Calculated properties

Crystal & System & Theory & Remark & Relaxation energy (charge 0, from the geometry of charge -1) [eV] & Huang Rhys factor (charge 0, from the geometry of charge -1) & Effective phonon energy (charge 0, along the 0/-1 configuration coordinate) [meV] & Relaxation energy (charge -1, from the geometry of charge 0) [eV] & Huang Rhys factor (charge -1, from the geometry of charge 0) & Effective phonon energy (charge -1, along the 0/-1 configuration coordinate) [meV] \\
\hline
Si & pair made of interstitial carbon and interstitial fluorine, overall spin moment 1 μB when the defect charge is 0, 0 μB when it is -1 & r2SCAN & such values missed their lab check & 0.08 & 2.4 & 34 & 0.08 & 2.3 & 35 \\